| compound | symmetry | method | remark | result |
|---|---|---|---|---|
| Ca(OH)Cl | P63mc | r²SCAN | - | magnitude of e²qQ/h at the O site 7.34 MHz; highest-frequency O NQR line 2.20 MHz; electric field gradient (EFG) V_zz at hydrogen nuclei 4.31 ×10²¹ V/m²; electric field gradient asymmetry η at the hydrogen nucleus 0.00; magnitude of e²qQ/h at the H site 0.298 MHz; highest-frequency H NQR line 0.223 MHz |
| ZrCu2Zn9 | P6/mmm, No. 191 | r²SCAN | - | DOS(E_F) 0.26 per eV per atom |
| Cs2RhCl2F4 | I4/mmm, No. 139 | r²SCAN | - | VBM offset between the two spin channels 0.21 eV; absolute difference between majority- and minority-spin CBM energies 1.50 eV |
| Li3Sn2 | P21/m, No. 11 | r²SCAN | - | lightness (L*) 83; CIELAB a* -2; b* coordinate in CIELAB colour space 3; C* (CIELAB color) 3 |
| Ag2ReBr6 | R-3, No. 148 | r²SCAN+rVV10 | - | mean Re spin moment together with the spin it induces in its surroundings 3 Bohr magnetons |
| HfMn3 | P3m1 | r²SCAN | - | magnitude of the Hf spin magnetic moment with spin-orbit coupling 0.17 Bohr magnetons |
| Ho3YN4 | Pm-3m, No. 221 | HSE06 | 4f levels left out | computed band gap 0.95 eV |
| La4Rh2Au | I-42d | r²SCAN | - | average Bader volume per La atom 24.0 Å³; average Bader volume per Rh atom 30.8 Å³; average Bader volume per Au atom 33.0 Å³ |
| Co4Zn9 | I-43m, No. 217 | r²SCAN | - | shortest Co–Co bond length 2.38 Å; minimum cobalt–zinc bond distance d_min 2.49 Å; shortest Zn–Zn bond length 2.55 Å |
| BiCr2TaO8 | Cmmm | r²SCAN+U | - | electron effective mass m_n* (density of states) 0.63 m_0; 300 K effective density of conduction-band states N_C 1.3e+19 cm^-3; gap to the next-higher conduction band in the same spin channel 1.05 eV; effective hole mass 3.4 m_0; valence band DOS mass 5.7 m_0; N_v at 300 K 3.4e+20 cm^-3 |
| MgRuTeO6 | P42nm, No. 102 | r²SCAN | - | in-plane (ab) hole effective mass 9.4 m_0; hole effective mass along [001] 1.8 m_0 |
| Pd4Cu3Sn | P4/mmm, No. 123 | r²SCAN | - | DOS(E_F) 0.28 per eV per atom |
| RbAgRe2O8 | C2/m, No. 12 | r²SCAN | - | effective hole mass parallel to b 4.5 m_0; hole effective mass at 5° from the c* axis 50 m_0 |
| CaMgVO4F | C2/c, No. 15 | r²SCAN | - | CBM effective mass 5.90 m_0 |
| YAuAl | P-6m2, No. 187 | r²SCAN | - | ε′(633 nm) -3.4; absorptive part ε_2 of the complex permittivity for 633 nm light 16 |
| V4Al2CN | P-3m1, No. 164 | r²SCAN | - | mean Bader effective charge Q_B of V 0.99 e; mean Bader effective charge Q_B of Al -0.25 e; mean Bader effective charge Q_B of C -1.75 e; mean Bader effective charge Q_B of N -1.71 e |